Within DD-RSH-CAM, antisite potassium on the dysprosium sublattice in potassium dysprosium sulfide (KDyS2) (R-3m, No. 166) (remark: further charges may be stable; 4f levels left out) is found to have an acceptor ionization energy (0/-) of 0.90 eV, a (0/-) defect level below the bottom of the conduction band of 3.07 eV, a (-/2-) defect level above the top of the valence band of 0.94 eV and a (-/2-) defect level below the bottom of the conduction band of 3.03 eV.

Within r2SCAN with HSE06 band edges, silicon-site phosphorus in SiC (silicon carbide) (P6_3mc, No. 186) (Wyckoff site 2b, x = 1/3, y = 2/3, z = 0.44) (remark: further charges may be stable) is found to have a (+/0) defect level above the top of the valence band of 2.80 eV and a donor ionization energy (+/0) of 0.07 eV. As measured, SiC (6H, P63mc) has a defect level below the conduction band of 110 meV (for P, donor, cubic sites, electrical measurements). As measured, SiC (phase not stated) has a defect level below the conduction band of 60 meV (for P, donor, hexagonal site).

Within HSE06, a selenium-site vacancy in Cu2Al2SeS3 (C2, No. 5) is found to have a (2+/0) defect level above the top of the valence band of 0.65 eV, a (2+/0) defect level below the bottom of the conduction band of 2.20 eV, an acceptor ionization energy (0/-) of 1.92 eV, a (0/-) defect level below the bottom of the conduction band of 0.93 eV, a (-/2-) defect level above the top of the valence band of 2.56 eV and a (-/2-) defect level below the bottom of the conduction band of 0.29 eV.

Within r2SCAN with HSE06 band edges, an oxygen interstitial in UO3 (uranyl oxide) (Pm-3m, No. 221) (remark: The perfect crystal gains by a distortion that a defect or a carrier set off in another calculation, so it is probably unstable at 0 K, and these numbers are for the undistorted form) is found to have a (2+/+) defect level above the top of the valence band of 0.29 eV, a (2+/+) defect level below the bottom of the conduction band of 2.95 eV, a (+/0) defect level above the top of the valence band of 1.09 eV, a donor ionization energy (+/0) of 2.15 eV, a (0/2-) defect level above the top of the valence band of 2.35 eV and a (0/2-) defect level below the bottom of the conduction band of 0.89 eV.

Within r2SCAN+rVV10 with HSE06 band edges, an oxygen-site vacancy in trigonal hafnium molybdate (P-31c, No. 163) (atomic position 12i: 0.16, 0.5, 0.13) (remark: further charges may be stable) is found to have a (2+/+) defect level above the top of the valence band of 3.16 eV and a (2+/+) defect level below the bottom of the conduction band of 1.51 eV.

An oxygen interstitial in SrY2O4 (strontium yttrium oxide) (Cmcm, No. 63) was studied in r2SCAN with HSE06 band edges, where its (+/0) defect level above the top of the valence band equals 0.93 eV, its donor ionization energy (+/0) equals 3.77 eV, its (0/2-) defect level above the top of the valence band equals 2.94 eV and its (0/2-) defect level below the bottom of the conduction band equals 1.76 eV.

Within HSE06, barium-site potassium in Ba3(AsO4)2 (barium orthoarsenate) (R-3m, No. 166) (Wyckoff 6c, x = 0, y = 0, z = 0.21) (remark: further charges may be stable) is found to have a (+/0) defect level above the top of the valence band of 0.29 eV, a donor ionization energy (+/0) of 5.99 eV, an acceptor ionization energy (0/-) of 0.82 eV and a (0/-) defect level below the bottom of the conduction band of 5.46 eV.

Within PBE0, a lithium–titanium defect pair (Li_Al–Ti_Al) in AlN (aluminum nitride) is found to have a (+/0) defect level above the top of the valence band of 0.98 eV, an acceptor ionization energy (0/-) of 1.70 eV and a (-/2-) defect level above the top of the valence band of 4.95 eV.

Mg on In's site in ZnInAlO4 (Cmcm) was studied in HSE06 (remark: further charges may be stable), where its acceptor ionization energy (0/-) equals 0.68 eV and its (0/-) defect level below the bottom of the conduction band equals 2.65 eV.

Cl on S's site in Sc2SeS2 (Immm) was studied in HSE06, where its (+/0) defect level above the top of the valence band equals 2.11 eV and its donor ionization energy (+/0) equals 0.02 eV.

N on Te's site in HgCd2Te3 (Cmc21) (site 8b at 0.17 0.33 0.87) was studied in r2SCAN+rVV10 with HSE06 band edges, where its acceptor ionization energy (0/-) equals 0.04 eV and its (0/-) defect level below the bottom of the conduction band equals 1.02 eV.

Within r2SCAN+rVV10 with HSE06 band edges, a cadmium-site vacancy in Cd3TeS2 (Fdd2, No. 43) (site 16b, x/a = 0.02, y/b = 0.08, z/c = 0.51) is found to have a (2+/0) defect level above the top of the valence band of 0.26 eV, a (2+/0) defect level below the bottom of the conduction band of 1.41 eV, a (-/2-) defect level above the top of the valence band of 1.07 eV and a (-/2-) defect level below the bottom of the conduction band of 0.60 eV.